When a substitutional fluorine impurity at the oxygen site next to a substitutional niobium impurity at the hafnium site in baddeleyite-type hafnium dioxide (charge +1, spin 1/2, on the O site with 3 Hf at a mean 2.08 Å, about C1 symmetry, nucleus: Hf with 7 O at 2.04 to 2.25 Å, 3.56 Å from the atom with the most spin) is calculated with PBEsol on HSE06 geometries, the atomic spin population (Voronoi partitioning) is 0.006 electrons.
When a carbon substitutional next to a tellurium substitutional in Si (silicon) (charge +1, spin 1/2, about C3v symmetry, nucleus: Si with 4 Si at 2.35 to 2.36 Å, 8.29 Å from the atom with the most spin, mean of 3 alike) is calculated with HSE06 (remark: sensitive to the k-mesh), the atomic spin population (Voronoi partitioning) is 0.004 electrons, the spin-up minus spin-down s occupation in the atom's PAW sphere is 0.001 electrons and the Np↑ − Np↓ in the atom's PAW sphere is 0.001 electrons.